DFT results

a C vacancy with added 2 H near the interface of nitrided SiO2 on the polar faces of 4H-SiC (nitrided SiO2/4H-SiC interface 1 (Si face, (0001)), 3.8 Å into the 4H-SiC) was studied in r2SCAN (remark: one site in one model; the same calculation in HSE06 missed its lab check), where its E_t − E_v (+2/+1), 4H-SiC equals 1.05 eV, its E_t − E_v (+1/0), 4H-SiC equals 1.29 eV and its E_t − E_v (0/-2), 4H-SiC equals 2.55 eV.